First-principles data

SCAN run on C14 Mn2Nb, neutral Nb vacancy, 36 atoms per supercell finished: density of states within about 0.4 eV of the Fermi level = 1.236 states/eV per atom
PBEsol run on CuV5 (space group Cmmm, orthorhombic) finished: density of states within about 0.2 eV of the Fermi level = 1.208 states/eV per atom, shear modulus (Hill average) = 56.46 GPa, Young's modulus (Hill average) = 154.3 GPa, Poisson's ratio (Hill average) = 0.366, longitudinal speed of sound in a polycrystal = 6.208 km/s, transverse speed of sound in a polycrystal = 2.850 km/s
r2SCAN run on Rh3Ga2Al2 (space group R-3m) finished: density of states within about 0.4 eV of the Fermi level = 0.394 states/eV per atom
r2SCAN+SOC run on Al12W (space group Im-3, cubic), Cu on the Al site, 1 out of 48 (remark: doubtful: it includes the strain energy of another functional's geometry) finished: substitution energy = 0.49 eV